Calculations on Hf2AuNiCu2In2 (P-4m2) with HSE12s+SOC yield a V/N of 16.7 Å^3/atom.
Calculations on CdMg4S3Te2 (Imm2) with PET-OMAD-S (machine-learned potential) yield a V/N of 26.7 Å^3/atom.